{"formula": "(001)Si/SiO2 structure (model no. 2)", "case": "Si atom (bonded to 4 O at 1.60 to 1.63 Å; 5.7 Å into the amorphous SiO2 from the interface) in a stack", "xc": "HSE06", "remark": "one small model of the interface", "IAO atomic charge of silicon in the electronic ground state [e]": 1.85}